First-principles data

At the r2SCAN level, a Zn atom (bonded to 4 O; 3.35 Å from the defect) at an O vacancy (charge +2; the missing O was bonded to 2 In and 2 Zn; nearest metals In at 2.2 Å, Zn at 2.3 Å, Zn at 2.4 Å, In at 2.6 Å and Zn at 3.4 Å) in amorphous In-Zn-O with In:Zn = 1:2 (remark: not checked against measurements; a learned potential made the glass; includes a lasting rearrangement of the glass; without the cell's charged background, about 0.2 eV higher per unit of positive charge; with the core hole its sign may differ) shows an initial-state contribution to the Zn 1s binding energy shift from the average over Zn atoms in the defect-free film of -0.09 eV and an initial-state contribution to the Zn 1s binding energy shift, referenced to the same atom with no defect present of 0.32 eV.
At the r2SCAN level, an H atom (neighbours In at 1.85 Å (which has 4 O), In at 1.90 Å (4 O); nearest O at 2.59 and 2.60 Å) at interstitial H (charge -1; as H on metal; nearest metals In at 1.8 Å, In at 1.9 Å, Ga at 3.1 Å, Ga at 3.2 Å and Zn at 3.4 Å) in glassy InGaZnO4 (remark: such values missed their lab check, which had only other elements; a learned potential made the glass; usually not the lowest form at this charge; includes a lasting rearrangement of the glass) shows a NQCC C_Q for ²H of 0.062 MHz and a quadrupolar asymmetry of 0.33.
At the LC-ωPBE-D3(BJ)/SMD//B3LYP-D4 level, the aqueous cleavage of the Si-Cl bond of Si(OSiH3)(OH)2-Cl (a cluster model of SiO2 with leftover Cl) by water (direct mechanism in pure water, no adduct, 3 extra explicit H2O) (remark: this method missed its lab check) shows a free energy of activation ΔG_act (25 °C, max. rise from reactants or any prior minimum) of 44.2 kJ mol⁻¹ and a decadic logarithm of the Eyring–Polanyi rate per bond in s⁻¹ at 25 °C in neat water of 5.1.
According to DD-RSH-CAM, interstitial Cr in BN (space group F-43m) (remark: a lower state may be missing; this method missed its lab check on levels) has an emission FWHM at 300 K for hole capture in charge state 0 of 0.72 eV.
According to r²SCAN+rVV10, a supported Ni_5 cluster on a single layer of MoSe2 (remark: this method missed its lab check; reactions weren't searched for, so a lower one may exist) has an energy of the surface-bond-breaking configuration relative to the lowest-energy intact configuration of -2.52 eV.
According to transition-state theory on CCSD(T)//PBE0-D3(BJ), the gas-phase reaction SiMe3(NHtBu) → SiMe3(NH2) + Me2C=CH2 (remark: not checked against measurements) has a common logarithm of the unimolecular rate coefficient in the high-pressure limit (s⁻¹), 200 °C of -19.7, a common logarithm of the unimolecular rate coefficient in the high-pressure limit (s⁻¹), 300 °C of -13.9 and a common logarithm of the unimolecular rate coefficient in the high-pressure limit (s⁻¹), 400 °C of -9.9.
At the HSE06 level, an O atom (bonded to 2 Si at 1.69 to 1.70 Å and 1 Hf at 2.32 Å; 6.4 Å from the defect's centre; 0.6 Å into the amorphous SiO2 from the interface) at interstitial H (charge +1; 0.4 Å into the amorphous SiO2 from the interface) in a stack of m-phase HfO2(001) on an amorphous SiO2 layer (remark: one small model of the interface) shows an IAO partial charge on O in the ground state of -0.88 e.
According to PBE0-D3(BJ), the gas-phase reaction HfCp2(NH2)2 → HfCp2(NH2) + NH2 (remark: not checked against measurements) has a bond-breaking enthalpy at 298 K of 346.8 kJ mol⁻¹ and a ΔS_rxn at 298 K and 1 bar of 159 J/(mol K).